According to PET-MAD-S 1.6 (machine-learned potential), Ag1 Na1 Sc2 Te4 [Ima2] has a VRH shear modulus G of 21.86 GPa, an E_Hill of 56.60 GPa, a ν_VRH of 0.295, a polycrystalline P-wave velocity of 3.712 km s⁻¹, a transverse elastic wave velocity in the polycrystal of 2.003 km s⁻¹ and a Θ_D (elastic) of 219.6 K.
According to vdW-DF-C09, Ge3 S1 Se4 Te1 [P3m1] (remark: doubtful: it includes the strain energy of another functional's geometry) has a formation energy from the elements of -0.14 eV per atom.
According to LDA, tetragonal barium tungstate (relaxed from I41/a) has a calculated E_g^dir of 4.615 eV.
According to HSE, As1 Nb9 O25 [P4/n] (under uniaxial strain of +3% in the [110] direction, other dimensions fixed) has a calculated E_g^dir of 3.804 eV, a directional harmonic mean hole mass ⟨1/m_h*⟩⁻¹ of 3.464 m₀, an E_strain of 10.44 meV atom⁻¹ and a σ_uniaxial (tensile > 0) of 7.712 GPa.